Formula, Space group, Method, DOS within ~0.2 eV of EF [states/eV per atom]
Ta2WMn, "Pmma, orthorhombic", HSE06, 0.473